## nitrided SiO$_{2}$ on the (11$\bar{2}$0) face of 4H-SiC, O atom (bonded to 2 Si at 1.64 Å with an angle of 123°; 5.8 Å from the defect's centre; 3.8 Å into the amorphous SiO2 from the other interface) at interstitial H (charge +1; 3.1 Å into the amorphous SiO2 from the interface) in a stack
DFT-HSE06 results
remark: one small model of the interface
IAO partial charge on O in the ground state: -0.91 e